First-principles data

When rhombohedral CrBO3 (R-3c) is calculated with r²SCAN+U, the G is 125 GPa and the Young's modulus is 314 GPa. We ran DFT (r2SCAN) on monoclinic ZrScLuCaS6 (C2) and found that its G is 32 GPa and its Young's modulus is 77 GPa. We ran DFT (r2SCAN) on Ca3Bi2Fe2O9 (Cmc21) and found that its G is 16 GPa and its Young's modulus is 41 GPa. We ran r²SCAN+rVV10 on rhombohedral Mg18GeSe6S13 (R3) and found that its G is 53 GPa and its Young's modulus is 130 GPa.